First-principles data

[HSE06+rVV10 on r2SCAN+rVV10 geometries] one Mo atom on free-standing monolayer 1H-MoSe2 with a vacancy of one Mo and all its six Se neighbours (remark: not checked against measurements; the empty opening is metastable; leaving the opening costs more): energy barrier for passing through the monolayer from the landing site = 0.62 eV, penetration barrier through the sheet from the most stable site = 1.13 eV
[r2SCAN ΔSCF on r2SCAN+rVV10 geometries] bare RuAl(110), surface Ru atom (bonded to 6 Al and 4 Ru, and to S of the adsorbate; 0.1 Å above the adsorbate-free surface's top heavy atom) beside reacted BuSH (split into C4H9S (on Ru) and H (on Ru)), coverage 1.00 per nm² (remark: its lab check passed, but had no case like this; its calibration, in a metal, may not carry over; other products may be lower): Ru 3d5/2 XPS peak position on a Fermi-referenced binding-energy scale calibrated with one measured line = 278.99 eV
[harmonic transition-state theory on r2SCAN+rVV10//rev-vdW-DF2] the reaction cyclo[CH(SiH)CHCHCHCH]* → cyclo[CH(Si)CHCHCHCH]* + H* on Si-terminated PtSi(011) (axes b < a < c) (remark: the same calculation in rev-vdW-DF2 missed its lab check on barriers): log10 of the forward rate constant in s⁻¹ at 200 °C = 7.9, log10 of the forward rate constant in s⁻¹ at 300 °C = 8.9, log10 of the forward rate constant in s⁻¹ at 400 °C = 9.5, base-10 logarithm of the per-site reverse rate constant in s⁻¹ at 300 °C and unit coverages = 6.1
[ωB97M-V//r2SCAN+rVV10 with a CCSD(T) cluster correction] methylated amorphous SiO2 (a model of SiOCH), with 2.8 Si-CH3 and 1.4 OH per nm², reaction O-H* + Si(nPr)(OMe)3 → O-Si(nPr)(OMe)2* + MeOH (Si(nPr)(OMe)3 = trimethoxy(propyl)silane), 1.45 nm² cell (remark: not checked against measurements; one patch of a glass that a learned potential made; the slab may have a lower form): ΔE_rxn (separated reactants → adsorbed products) = -1.12 eV, ΔE_rxn (separated reactants → separated products) = -0.78 eV, desorption energy of the gaseous by-product = 0.34 eV
[transition-state theory on rev-vdW-DF2//r2SCAN+rVV10] W(110) (clean surface), 2,2,6,6-tetramethyl-3,5-heptanedione (enol) adsorbed, 1.48 nm² periodic slab, gas held at 10 Pa (remark: this method missed its lab check on desorption): log₁₀ of the equilibrium fractional surface coverage of the undissociated molecule at 250 °C, reactions excluded = 0.0
[optB88-vdW//rev-vdW-DF2] HCl adsorbed on Ir(111) precovered with 5.8 I per nm², 1.03 nm² cell (remark: the same calculation in rev-vdW-DF2 missed its lab check on clean surfaces): Ead (negative = bound) = -0.50 eV
[r2SCAN+rVV10] scandium-doped wurtzite GaN (41.7% of cation sites), (0001) film, -3% biaxial strain, one Ga₂₈Sc₂₀N₄₈ SQS, single-domain (remark: not checked against measurements): piezoelectric modulus e33 = 0.92 C/m², piezoelectric modulus e31 = -0.65 C/m², piezoelectric modulus e15 = -0.45 C/m², effective piezoelectric stress coefficient e31,f of a clamped film = -1.09 C/m²
[r2SCAN meta-GGA] Mo/Mo via interface, bcc (110) on both sides, with 55.2 O atoms/nm² at the interface, stack order bottom → top, close-packed rows ∥ (remark: an idealized interface; a lower structure may exist): q_Bader(O), interlayer average = -1.10 e, nearest-neighbor O-Mo distance (shortest) = 1.77 Å